According to PBEsol, ordered Hf0.75Zr0.125Ti0.125O2 (Amm2) has an alloy formation enthalpy from the I-42m parent compounds Hf3TiO8 and Hf3ZrO8 of 11.06 meV per atom.